Simulation summary

[DFT (PBEsol)] Mg4Sc5Ni in P4/mmm, Cd-for-Mg substitution (site 1 of 2), 12.5% Cd substitution: density of states within about 0.4 eV of the Fermi level = 1.006 states/eV per atom
[r2SCAN meta-GGA] Sn5Ge7 in P3, P-for-Ge substitution (next to 1 Ge and 3 Sn), 1/21 substitution: density of states within about 0.4 eV of the Fermi level = 0.184 states/eV per atom
[BLYP] MnCr2TeO8 in Cmmm, neutral O vacancy defect (next to 2 Cr and 1 Te), periodic cell with 24 atoms (remark: not the ground state): density of states within about 0.4 eV of the Fermi level = 0.374 states/eV per atom, spin polarisation near the Fermi level = 27.75 %, net spin moment of the cell = 16.32 μB, largest spin moment on one atom = 2.636 μB
[r²SCAN+SOC] YRhPt in Imma: density of states within about 0.4 eV of the Fermi level = 0.699 states/eV per atom
[HISS] La2Cu2GeSn in P-6m2, neutral Sn-on-Ge antisite, 24-atom cell: density of states within about 0.4 eV of the Fermi level = 0.244 states/eV per atom
[DFT-LDA] InAl5N3P3 in P3m1, neutral P vacancy defect (next to 1 Al and 3 In), periodic cell with 48 atoms: density of states within about 0.4 eV of the Fermi level = 0.095 states/eV per atom
[optB88-vdW] ZrNbAl4 in F-43m: density of states within about 0.4 eV of the Fermi level = 0.426 states/eV per atom
[r²SCAN-L] Y3N2 in R-3m, neutral C interstitial, 35-atom cell: density of states within about 0.4 eV of the Fermi level = 0.524 states/eV per atom
[HSE06 hybrid DFT] Ba3Ag2 in R-3, Li-for-Ag substitution, 1/12 substitution: density of states within about 0.4 eV of the Fermi level = 0.869 states/eV per atom
[DFT-LDA] Y3CuO in Cmcm, neutral antisite Y on the Cu sublattice, periodic cell with 30 atoms: density of states within about 0.4 eV of the Fermi level = 0.809 states/eV per atom
[r2SCAN meta-GGA] BaMg6Zn4 in P-6m2, neutral interstitial Mg, periodic cell with 33 atoms: density of states within about 0.4 eV of the Fermi level = 0.352 states/eV per atom
[DFT (PBEsol)] Ti6ZnGa in Pm-3, Ge-for-Ga substitution, 1/4 substitution: density of states within about 0.4 eV of the Fermi level = 1.162 states/eV per atom